Calculations on mobile holes (h⁺) in NiHg4 in Im-3m with r2SCAN+SOC (remark: The undoped crystal's own electrons and holes change the coefficient by 10 μV/K or more up to 10²¹ per cm³ at 300 K, up to 10²¹ at 600 K and up to 10²¹ at 900 K, and the second set's often at heavier doping and lower temperature too. Those values hang on the overlap, and on giving electrons and holes the same relaxation time) yield a 600 K Seebeck coefficient when doped to 1e+18 carriers per cubic centimeter of 4 μV K⁻¹, a 600 K Seebeck coefficient when doped to 1e+19 carriers per cubic centimeter of 4 μV K⁻¹, a 600 K Seebeck coefficient when doped to 1e+20 carriers per cubic centimeter of 4 μV K⁻¹ and a 600 K Seebeck coefficient when doped to 1e+21 carriers per cubic centimeter of 2 μV K⁻¹.
Calculations on n-type conduction in HfZrS6 in Pm with HSE06+SOC yield a 600 K Seebeck coefficient when doped to 1e+18 carriers per cubic centimeter of -597 μV K⁻¹, a 600 K Seebeck coefficient when doped to 1e+19 carriers per cubic centimeter of -399 μV K⁻¹, a 600 K Seebeck coefficient when doped to 1e+20 carriers per cubic centimeter of -202 μV K⁻¹ and a 600 K Seebeck coefficient when doped to 1e+21 carriers per cubic centimeter of -52 μV K⁻¹.
Calculations on n-type conduction in Al2SnO5 in Cmcm with HSE06+SOC yield a 600 K Seebeck coefficient when doped to 1e+18 carriers per cubic centimeter of -467 μV K⁻¹, a 600 K Seebeck coefficient when doped to 1e+19 carriers per cubic centimeter of -273 μV K⁻¹ and a 600 K Seebeck coefficient when doped to 1e+20 carriers per cubic centimeter of -106 μV K⁻¹.
With r2SCAN+SOC, we obtain for mobile holes (h⁺) in NaCl-type TmBi (remark: The undoped crystal's own electrons and holes change the coefficient by 10 μV/K or more up to 10²¹ per cm³ at 300 K, up to 10²¹ at 600 K and up to 10²¹ at 900 K, and the second set's often at heavier doping and lower temperature too. Those values, of which some even have their sign reversed, hang on the overlap, and on giving electrons and holes the same relaxation time. r2SCAN can close a real gap. In the DFT code and without spin-orbit coupling, HSE06 gives these bands no gap) a 600 K Seebeck coefficient when doped to 1e+18 carriers per cubic centimeter of -12 μV K⁻¹, a 600 K Seebeck coefficient when doped to 1e+19 carriers per cubic centimeter of -12 μV K⁻¹, a 600 K Seebeck coefficient when doped to 1e+20 carriers per cubic centimeter of -12 μV K⁻¹ and a 600 K Seebeck coefficient when doped to 1e+21 carriers per cubic centimeter of -2 μV K⁻¹.
Calculations on n-type conduction in PbTi3O7 in P21/m with HSE06+SOC yield a 600 K Seebeck coefficient when doped to 1e+18 carriers per cubic centimeter of -767 μV K⁻¹, a 600 K Seebeck coefficient when doped to 1e+19 carriers per cubic centimeter of -569 μV K⁻¹, a 600 K Seebeck coefficient when doped to 1e+20 carriers per cubic centimeter of -370 μV K⁻¹ and a 600 K Seebeck coefficient when doped to 1e+21 carriers per cubic centimeter of -174 μV K⁻¹.
With r2SCAN+SOC, we obtain for mobile holes (h⁺) in inverse spinel MgIn2O4 in Imma a 600 K Seebeck coefficient when doped to 1e+18 carriers per cubic centimeter of 854 μV K⁻¹, a 600 K Seebeck coefficient when doped to 1e+19 carriers per cubic centimeter of 656 μV K⁻¹, a 600 K Seebeck coefficient when doped to 1e+20 carriers per cubic centimeter of 458 μV K⁻¹ and a 600 K Seebeck coefficient when doped to 1e+21 carriers per cubic centimeter of 264 μV K⁻¹.
With HSE06+SOC, we obtain for holes in C14H16N2O8Zn in P-1 a 600 K Seebeck coefficient when doped to 1e+18 carriers per cubic centimeter of 737 μV K⁻¹, a 600 K Seebeck coefficient when doped to 1e+19 carriers per cubic centimeter of 539 μV K⁻¹, a 600 K Seebeck coefficient when doped to 1e+20 carriers per cubic centimeter of 341 μV K⁻¹ and a 600 K Seebeck coefficient when doped to 1e+21 carriers per cubic centimeter of 146 μV K⁻¹.
With HSE06+SOC, we obtain for mobile holes (h⁺) in cubic ZnIn2S4 a 600 K Seebeck coefficient when doped to 1e+18 carriers per cubic centimeter of 802 μV K⁻¹, a 600 K Seebeck coefficient when doped to 1e+19 carriers per cubic centimeter of 604 μV K⁻¹, a 600 K Seebeck coefficient when doped to 1e+20 carriers per cubic centimeter of 405 μV K⁻¹ and a 600 K Seebeck coefficient when doped to 1e+21 carriers per cubic centimeter of 208 μV K⁻¹.